crystal & space group & method & result \\
\hline
monoclinic CrPtCoO$_{6}$ & C2/c & r²SCAN+U & Co-site V$_{zz}$ 15.2 ×10²¹ V/m²; EFG asymmetry parameter η at the Co site 0.13; Co quadrupolar coupling constant C$_{Q}$ (absolute value) 155 MHz; highest pure quadrupole resonance frequency of cobalt 33.1 MHz; Cr-site V$_{zz}$ 3.87 ×10²¹ V/m²; EFG asymmetry parameter η at the Cr site 0.04 \\
KCaMnBr5 & C2/c & r²SCAN+U+rVV10 & K-site V$_{zz}$ 1.88 ×10²¹ V/m²; EFG asymmetry parameter η at the K site 0.01; K quadrupolar coupling constant C$_{Q}$ (absolute value) 2.74 MHz; highest pure quadrupole resonance frequency of potassium 1.37 MHz; Ca-site V$_{zz}$ -2.32 ×10²¹ V/m²; EFG asymmetry parameter η at the Ca site 0.21 \\
rhombohedral HfLa$_{3}$K$_{3}$S$_{8}$ & R$\bar{3}$m & r²SCAN+rVV10 & K-site V$_{zz}$ -1.61 ×10²¹ V/m²; EFG asymmetry parameter η at the K site 0.20; K quadrupolar coupling constant C$_{Q}$ (absolute value) 2.35 MHz; highest pure quadrupole resonance frequency of potassium 1.18 MHz; La-site V$_{zz}$ 9.22 ×10²¹ V/m²; EFG asymmetry parameter η at the La site 0.22 \\
tetragonal Al$_{3}$Fe$_{4}$Nb & P4/mmm & r²SCAN & Nb-site V$_{zz}$ -0.27 ×10²¹ V/m²; EFG asymmetry parameter η at the Nb site 0.00; Nb quadrupolar coupling constant C$_{Q}$ (absolute value) 2.08 MHz; highest pure quadrupole resonance frequency of niobium 0.346 MHz; Fe-site V$_{zz}$ -2.15 ×10²¹ V/m²; EFG asymmetry parameter η at the Fe site 0.74 \\